Computed values

TiTa3Co8 [P-4m2], Sn substituting for Ta (next to 12 Co and 4 Ta), 1 in 6 by optB88-vdW => density of states within about 0.4 eV of the Fermi energy 1.490 states/eV per atom, spin polarisation in the vicinity of the Fermi level -16.37 %, total spin magnetic moment of the cell 6.192 μB, maximum atom-resolved spin moment 0.429 μB
Mg5Rh4In [P4/mmm], (110) surface, 8.8 Å film by HSE06 hybrid DFT => work function 4.19 eV
Li4CuNBr2 [Immm, no. 71] by r2SCAN+D4 (remark: doubtful) => hole eff. mass (directional harmonic avg.) 1.088 m_e
vanadium niobium oxide VNbO4 [C2/m, no. 12], (110)-oriented surface, 7.3 Å film by HSE06 hybrid DFT => maximum atom-resolved spin moment 1.618 μB
Ba3RuCu2O9 [P-3m1], neutral H interstitial, 30-atom cell by BEEF-vdW => density of states within about 0.4 eV of the Fermi energy 0.452 states/eV per atom, spin polarisation in the vicinity of the Fermi level 40.13 %, total spin magnetic moment of the cell 3.511 μB, maximum atom-resolved spin moment 1.082 μB
Sr-Ca-Au compound SrCa2Au3 [P4/mmm, no. 123], (110)-oriented surface, 5.1 Å film by r2SCAN+SOC (remark: doubtful: it includes the strain energy of another functional's geometry) => surface energy 0.64 J/m^2
strontium bismuth oxide SrBi2O4 [C2/m, no. 12], Re dopant on a Bi site (site 1 of 2), 1 in 8 by ωB97X (remark: doubtful) => calculated max. energy gap near E_F 5.746 eV
Ca-La-Pt-In compound CaLaPt4In2 [P-6m2, no. 187], (11-20)-oriented surface, 4.6 Å film by r2SCAN meta-GGA => density of states within about 0.2 eV of the Fermi energy 0.518 states/eV per atom
CoFe [Cmme], (010) surface, 5.9 Å film by DFT-LDA => work function 5.02 eV
(11-20)-oriented GaAlNP surface [P3m1, no. 156], 5.2 Å film by DFT (PBEsol) => surface energy 0.73 J/m^2
Co-Cu compound Co5Cu2 [Immm, no. 71], (100)-oriented surface, 4.9 Å film by SevenNet-0 (machine-learned potential) => surface energy 2.28 J/m^2
Mg2Si (magnesium silicide) [Pnma, no. 62], Ag dopant on a Mg site (12-fold site), 1 in 16 by r2SCAN meta-GGA => unit cell dimension a 6.989 Å, cell length b 4.148 Å, lattice parameter c 7.990 Å, mean distance between the dopant and its 12 nearest neighbours 2.978 Å, per-atom volume change ΔV/V_0 -1.266 %